Relaxed structures from a DFT study of N on B's site in BN (F-43m)

They can include metastable forms, forms that only their symmetry keeps from distorting, and reference structures, such as a clean host or a free molecule. Many lattices were held, and may come from another functional. Learned potentials proposed many of the starting structures, and made any amorphous part.

A supercell with the defect (47 B and 49 N atoms, charge +1, net moment 1 μB), relaxed in r2SCAN:
96
Lattice="7.2196 -3.6098 3.6098 7.2196 -1.8049 -5.4147 0 9.0245 -1.8049" pbc="T T T"
N 6.321 6.316 -6.309
B 7.218 -1.798 -5.409
B 7.222 1.808 -5.418
B 9.026 3.64 -5.407
B 7.218 5.42 -5.409
B 10.797 5.414 -5.407
B 5.415 7.221 -5.411
N 8.127 -0.899 -4.513
N 6.32 0.905 -4.515
N 9.936 0.899 -4.508
N 8.139 2.71 -4.525
N 11.749 2.694 -4.494
N 6.306 4.512 -4.497
N 9.93 4.512 -4.51
N 4.505 6.316 -4.502
B 9.023 -1.803 -3.611
B 7.222 0.002 -3.612
B 10.834 -0.007 -3.602
B 5.414 1.802 -3.609
B 9.031 1.806 -3.608
B 12.646 1.794 -3.592
B 7.221 3.614 -3.61
B 10.835 3.605 -3.597
B 5.417 5.445 -3.607
B 9.02 5.422 -3.606
B 3.584 7.24 -3.63
N 2.571 6.451 -2.841
N 8.124 -2.706 -2.707
N 11.73 -2.721 -2.716
N 6.32 -0.903 -2.707
N 9.929 -0.903 -2.707
N 13.536 -0.907 -2.703
N 4.515 0.901 -2.707
N 8.127 0.903 -2.711
N 11.735 0.898 -2.699
N 2.71 2.705 -2.707
N 6.321 2.703 -2.713
N 9.931 2.707 -2.706
N 8.121 4.516 -2.713
N 6.317 6.317 -2.707
N 4.526 4.496 -2.634
B 12.633 -3.61 -1.802
B 7.223 -1.798 -1.811
B 10.819 -1.803 -1.806
B 5.415 -0.004 -1.806
B 9.023 0.001 -1.806
B 12.63 0 -1.8
B 3.616 1.793 -1.8
B 7.218 1.8 -1.812
B 10.83 1.803 -1.8
B 1.807 3.603 -1.835
B 5.45 3.572 -1.772
B 9.019 3.615 -1.813
B 7.225 5.413 -1.802
B 1.784 7.239 -1.824
N 3.736 5.287 -1.676
N 11.735 -4.513 -0.901
N 9.927 -2.702 -0.908
N 4.506 -0.913 -0.902
N 8.124 -0.903 -0.904
N 11.73 -0.894 -0.889
N 2.711 0.9 -0.902
N 6.321 0.894 -0.901
N 9.928 0.907 -0.893
N 0.919 2.72 -0.905
N 4.529 2.689 -0.889
N 8.103 2.708 -0.925
N 2.786 4.498 -0.888
N 6.329 4.502 -0.893
N 9.922 4.536 -0.927
N 4.525 6.244 -0.886
N 0.91 6.314 -0.903
B 10.827 -3.602 -0.007
B 5.418 -1.807 -0.03
B 9.019 -1.808 -0.007
B 3.61 -0.005 0.002
B 7.219 -0.005 -0.005
B 10.797 -0.008 0.001
B 1.811 1.803 0
B 5.426 1.787 0.012
B 9.004 1.824 -0.02
B 3.649 3.571 0.039
B 7.223 3.605 0.005
B 5.45 5.382 0.039
N 8.121 -2.702 0.899
N 2.709 -0.912 0.897
N 6.306 -0.918 0.902
N 4.516 0.894 0.907
N 8.13 0.903 0.905
N 6.326 2.699 0.91
N 8.103 4.535 0.902
B 9.019 -3.601 1.8
B 7.221 -1.804 1.801
B 5.41 -0.005 1.806
B 7.221 1.8 1.811
N 6.321 -2.703 2.712

A supercell with the defect (47 B and 49 N atoms, charge +1, net moment 1 μB), relaxed in HSE06:
96
Lattice="7.2196 -3.6098 3.6098 7.2196 -1.8049 -5.4147 0 9.0245 -1.8049" pbc="T T T"
N 6.321 6.316 -6.309
B 7.217 -1.798 -5.409
B 7.222 1.808 -5.418
B 9.029 3.639 -5.409
B 7.218 5.419 -5.408
B 10.799 5.412 -5.408
B 5.416 7.221 -5.41
N 8.126 -0.899 -4.513
N 6.32 0.905 -4.515
N 9.936 0.899 -4.509
N 8.14 2.71 -4.526
N 11.749 2.694 -4.494
N 6.305 4.513 -4.496
N 9.93 4.511 -4.509
N 4.505 6.317 -4.502
B 9.023 -1.803 -3.61
B 7.221 0.002 -3.611
B 10.834 -0.007 -3.603
B 5.414 1.803 -3.609
B 9.031 1.805 -3.608
B 12.646 1.794 -3.592
B 7.222 3.614 -3.611
B 10.836 3.605 -3.598
B 5.416 5.444 -3.605
B 9.02 5.422 -3.607
B 3.586 7.242 -3.632
N 2.571 6.45 -2.841
N 8.124 -2.707 -2.707
N 11.73 -2.721 -2.717
N 6.32 -0.903 -2.707
N 9.929 -0.903 -2.707
N 13.536 -0.907 -2.703
N 4.515 0.901 -2.707
N 8.126 0.903 -2.711
N 11.735 0.898 -2.699
N 2.71 2.705 -2.706
N 6.32 2.703 -2.713
N 9.931 2.707 -2.706
N 8.121 4.515 -2.713
N 6.318 6.317 -2.707
N 4.521 4.501 -2.627
B 12.633 -3.61 -1.802
B 7.223 -1.799 -1.81
B 10.82 -1.803 -1.806
B 5.415 -0.004 -1.806
B 9.023 0.001 -1.806
B 12.63 0 -1.799
B 3.616 1.793 -1.8
B 7.217 1.799 -1.812
B 10.83 1.804 -1.8
B 1.809 3.604 -1.834
B 5.449 3.573 -1.772
B 9.02 3.615 -1.813
B 7.226 5.413 -1.802
B 1.782 7.241 -1.822
N 3.738 5.285 -1.674
N 11.735 -4.513 -0.901
N 9.928 -2.702 -0.908
N 4.505 -0.913 -0.902
N 8.124 -0.903 -0.903
N 11.73 -0.893 -0.889
N 2.711 0.9 -0.902
N 6.321 0.894 -0.901
N 9.928 0.907 -0.893
N 0.92 2.721 -0.905
N 4.529 2.689 -0.889
N 8.103 2.708 -0.925
N 2.792 4.503 -0.893
N 6.329 4.502 -0.892
N 9.922 4.536 -0.927
N 4.521 6.237 -0.892
N 0.91 6.315 -0.903
B 10.827 -3.602 -0.008
B 5.416 -1.809 -0.029
B 9.02 -1.808 -0.006
B 3.61 -0.004 0.002
B 7.218 -0.006 -0.004
B 10.799 -0.006 0.003
B 1.811 1.803 0
B 5.426 1.788 0.012
B 9.001 1.822 -0.022
B 3.649 3.572 0.038
B 7.223 3.605 0.005
B 5.45 5.382 0.038
N 8.121 -2.702 0.899
N 2.708 -0.912 0.897
N 6.305 -0.919 0.902
N 4.515 0.894 0.907
N 8.129 0.903 0.905
N 6.326 2.699 0.91
N 8.103 4.534 0.902
B 9.02 -3.601 1.8
B 7.222 -1.804 1.801
B 5.41 -0.005 1.806
B 7.221 1.8 1.81
N 6.32 -2.702 2.712

A supercell with the defect (47 B and 49 N atoms, charge +1, net moment 1 μB), relaxed in PBEsol:
96
Lattice="7.2196 -3.6098 3.6098 7.2196 -1.8049 -5.4147 0 9.0245 -1.8049" pbc="T T T"
N 6.321 6.316 -6.309
B 7.217 -1.798 -5.408
B 7.222 1.808 -5.418
B 9.028 3.639 -5.409
B 7.218 5.419 -5.408
B 10.799 5.414 -5.409
B 5.415 7.221 -5.41
N 8.126 -0.899 -4.513
N 6.32 0.905 -4.515
N 9.935 0.899 -4.509
N 8.14 2.71 -4.526
N 11.749 2.695 -4.494
N 6.305 4.512 -4.497
N 9.93 4.511 -4.509
N 4.505 6.316 -4.503
B 9.023 -1.804 -3.611
B 7.221 0.002 -3.611
B 10.834 -0.007 -3.603
B 5.413 1.802 -3.61
B 9.03 1.806 -3.608
B 12.646 1.794 -3.592
B 7.222 3.614 -3.611
B 10.835 3.606 -3.598
B 5.415 5.444 -3.606
B 9.02 5.422 -3.607
B 3.584 7.239 -3.629
N 2.576 6.445 -2.836
N 8.124 -2.707 -2.707
N 11.731 -2.721 -2.717
N 6.319 -0.903 -2.707
N 9.928 -0.903 -2.707
N 13.536 -0.906 -2.704
N 4.515 0.901 -2.707
N 8.126 0.903 -2.711
N 11.735 0.898 -2.7
N 2.71 2.704 -2.706
N 6.321 2.703 -2.714
N 9.93 2.707 -2.706
N 8.121 4.515 -2.713
N 6.318 6.317 -2.707
N 4.521 4.5 -2.631
B 12.633 -3.61 -1.802
B 7.223 -1.799 -1.81
B 10.82 -1.803 -1.806
B 5.415 -0.004 -1.806
B 9.023 0.001 -1.806
B 12.63 0 -1.8
B 3.615 1.793 -1.801
B 7.218 1.799 -1.812
B 10.829 1.804 -1.801
B 1.808 3.605 -1.834
B 5.45 3.572 -1.772
B 9.019 3.615 -1.812
B 7.225 5.413 -1.803
B 1.785 7.238 -1.824
N 3.741 5.281 -1.671
N 11.735 -4.513 -0.901
N 9.928 -2.702 -0.908
N 4.505 -0.912 -0.902
N 8.124 -0.903 -0.903
N 11.73 -0.893 -0.889
N 2.711 0.9 -0.902
N 6.321 0.894 -0.901
N 9.928 0.907 -0.894
N 0.92 2.721 -0.905
N 4.529 2.689 -0.89
N 8.103 2.708 -0.925
N 2.789 4.503 -0.893
N 6.329 4.503 -0.893
N 9.921 4.536 -0.927
N 4.521 6.241 -0.891
N 0.909 6.314 -0.903
B 10.827 -3.602 -0.008
B 5.415 -1.808 -0.028
B 9.02 -1.808 -0.006
B 3.61 -0.004 0.001
B 7.218 -0.006 -0.004
B 10.799 -0.005 0.002
B 1.811 1.803 0
B 5.426 1.788 0.012
B 9.004 1.823 -0.019
B 3.649 3.572 0.039
B 7.224 3.605 0.005
B 5.45 5.383 0.038
N 8.121 -2.702 0.899
N 2.708 -0.911 0.897
N 6.305 -0.918 0.902
N 4.515 0.895 0.907
N 8.129 0.903 0.905
N 6.326 2.7 0.91
N 8.103 4.535 0.902
B 9.019 -3.602 1.8
B 7.222 -1.803 1.802
B 5.41 -0.004 1.806
B 7.221 1.8 1.81
N 6.321 -2.701 2.712

A supercell with the defect (47 B and 49 N atoms, charge +1, net moment 1 μB), relaxed in RPBE:
96
Lattice="7.2196 -3.6098 3.6098 7.2196 -1.8049 -5.4147 0 9.0245 -1.8049" pbc="T T T"
N 6.321 6.316 -6.309
B 7.217 -1.798 -5.408
B 7.221 1.808 -5.418
B 9.027 3.639 -5.408
B 7.218 5.419 -5.409
B 10.799 5.414 -5.408
B 5.415 7.221 -5.41
N 8.126 -0.899 -4.513
N 6.32 0.905 -4.515
N 9.935 0.898 -4.508
N 8.139 2.71 -4.525
N 11.749 2.695 -4.494
N 6.306 4.512 -4.497
N 9.93 4.511 -4.509
N 4.505 6.316 -4.502
B 9.024 -1.804 -3.611
B 7.221 0.002 -3.611
B 10.834 -0.007 -3.603
B 5.414 1.802 -3.61
B 9.03 1.805 -3.607
B 12.646 1.794 -3.592
B 7.222 3.613 -3.611
B 10.835 3.606 -3.597
B 5.416 5.443 -3.607
B 9.02 5.422 -3.607
B 3.584 7.24 -3.63
N 2.573 6.449 -2.84
N 8.124 -2.707 -2.707
N 11.731 -2.72 -2.716
N 6.319 -0.903 -2.707
N 9.929 -0.903 -2.707
N 13.536 -0.906 -2.704
N 4.515 0.901 -2.707
N 8.126 0.903 -2.711
N 11.735 0.898 -2.7
N 2.711 2.704 -2.706
N 6.321 2.702 -2.714
N 9.93 2.707 -2.705
N 8.121 4.515 -2.713
N 6.318 6.317 -2.707
N 4.525 4.496 -2.637
B 12.633 -3.61 -1.802
B 7.223 -1.799 -1.81
B 10.821 -1.803 -1.806
B 5.415 -0.004 -1.805
B 9.024 0.001 -1.806
B 12.63 0 -1.8
B 3.616 1.793 -1.8
B 7.217 1.799 -1.812
B 10.83 1.804 -1.8
B 1.808 3.604 -1.833
B 5.45 3.572 -1.772
B 9.019 3.615 -1.813
B 7.225 5.413 -1.803
B 1.784 7.239 -1.824
N 3.736 5.287 -1.676
N 11.735 -4.513 -0.901
N 9.928 -2.702 -0.908
N 4.505 -0.913 -0.902
N 8.124 -0.903 -0.903
N 11.731 -0.894 -0.89
N 2.711 0.9 -0.902
N 6.321 0.894 -0.901
N 9.928 0.907 -0.894
N 0.919 2.72 -0.905
N 4.529 2.689 -0.89
N 8.102 2.708 -0.926
N 2.784 4.499 -0.889
N 6.329 4.503 -0.893
N 9.921 4.537 -0.927
N 4.525 6.247 -0.887
N 0.909 6.314 -0.903
B 10.828 -3.601 -0.008
B 5.417 -1.807 -0.028
B 9.02 -1.808 -0.006
B 3.61 -0.004 0.002
B 7.219 -0.006 -0.004
B 10.799 -0.007 0.001
B 1.811 1.803 0
B 5.426 1.787 0.012
B 9.003 1.823 -0.02
B 3.649 3.571 0.039
B 7.224 3.605 0.005
B 5.451 5.383 0.039
N 8.121 -2.702 0.899
N 2.709 -0.911 0.897
N 6.306 -0.917 0.902
N 4.515 0.895 0.907
N 8.129 0.903 0.905
N 6.326 2.7 0.91
N 8.102 4.535 0.902
B 9.019 -3.602 1.8
B 7.222 -1.803 1.802
B 5.411 -0.004 1.806
B 7.221 1.8 1.81
N 6.321 -2.701 2.713
